β-Si3N4(0001) with surface densities of 6.0 nm⁻² for NH2 and 6.0 nm⁻² for NH, band of the N-H stretch of hydrogen-bonded NH2 bonded to Si (the higher in wavenumber of 2 such; one mode per cell) at the reacting site after the step N-Hf(NH2)(NMe2)2* + NH3 → N-Hf(NH2)2(NMe2)* + HNMe2 (earlier: Hf(NMe2)4 binds at N-H and loses NMe2 as HNMe2, then NH3 replaces the grafted group's NMe2 with NH2, releasing HNMe2), 1.5 nm² cell
functional: rev-vdW-DF2
remark: such values missed their lab check in r2SCAN+rVV10; the product may have lower forms
vibrational frequency in the harmonic approximation: 3444 cm-1

hydroxylated α-Al2O3(0001), with 15.3 bridging OH per nm², gain peak (mostly the antisymmetric C-H stretch of CH3 bonded to C) in the infrared difference spectrum (after less before, reacting groups only, field normal to the surface, 20 cm-1 line width) of the step O-SiMe3* + ZnEt2 → O-ZnEt* + SiMe3Et (earlier: SiMe3(NMe2) binds at O-H and loses NMe2 as HNMe2), 1.4 nm² cell
functional: r²SCAN+rVV10
remark: such values missed their lab check in r2SCAN+rVV10; the product may have lower forms
vibrational frequency in the harmonic approximation: 3034 cm-1

InGaZnO4 (amorphous, surface OH: 6.9 nm⁻²), band of the bend of OH bonded to Ga and In (the higher in wavenumber of 2 such; one mode per cell) at the reacting site after the step O-SiH3* + H2O → O-SiH2(OH)* + H2 (earlier: SiH3(NiPr2) binds at O-H and loses NiPr2 as HNiPr2), 1.2 nm² cell
functional: DFT (PBEsol)
remark: such values missed their lab check in r2SCAN+rVV10; one small patch, and a learned potential made the glass; the product may have lower forms
vibrational frequency in the harmonic approximation: 1127 cm-1

(101)-oriented alpha-cristobalite SiO2 with 4.9 Q3 Si-OH surface sites per nm², band of the bend of CH bonded to two C and Ru (mixed with the C-C stretch of CH bonded to two C and Ru; the 4th highest in wavenumber of 5 such; one mode per cell) at the reacting site before the step O-Ru(C5H5)* + H2O → O-Ru(OH)* + CpH (earlier: RuCp2 binds at O-H and loses Cp as CpH), 1.6 nm² cell
functional: DFT (PBEsol)
remark: such values missed their lab check in r2SCAN+rVV10
vibrational frequency in the harmonic approximation: 965 cm-1

pristine Mo(110), band of the Co-C stretch of CH bonded to two C and Co (one mode per cell) at the reacting site after the step CoCp(CO)2 → Co(C5H5)(CO)* + CO*, 1.1 nm² cell
functional: DFT (PBEsol)
remark: such values missed their lab check in r2SCAN+rVV10; the product may have lower forms
vibrational frequency in the harmonic approximation: 363 cm-1

pristine Al(111), band of the C-O stretch of CO bonded to Mo (the lower in wavenumber of 2 such; 4 modes per cell) at the reacting site after the step Mo(CO)6 → Mo(CO)5* + CO*, 1.1 nm² cell
functional: r²SCAN+rVV10
remark: such values missed their lab check in r2SCAN+rVV10; the product may have lower forms
intensity-weighted mean harmonic frequency: 2033 cm-1

diamond-cubic germanium (Fd-3m), aluminum–nitrogen complex (AlGe–NGe), at the measured lattice, charge -2, Cs symmetry, local vibrational mode: the 3rd highest of 5
functional: r2SCAN meta-GGA
remark: the cell may be too small
vibrational frequency in the harmonic approximation: 345 cm-1
ω_harm (64-site cell, 1 k-point): 345 cm-1
harmonic wavenumber after ¹⁴N → ¹⁵N isotopic substitution at the defect N atom: 344 cm-1

wurtzite GaN (P63mc), B on Ga's site next to Mn on Ga's site, charge +1, C1 symmetry, local vibrational mode: the 7th highest of 10, mostly of atoms other than the defect's B, in a phonon gap
functional: r2SCAN meta-GGA
remark: its lab check passed, but had no case like this
vibrational frequency in the harmonic approximation: 493 cm-1
mode wavenumber in the harmonic approximation (defect B as B-10 rather than B-11): 494 cm-1
vibrational frequency in the harmonic approximation with a nearby nitrogen-14 atom replaced by nitrogen-15: 487 cm-1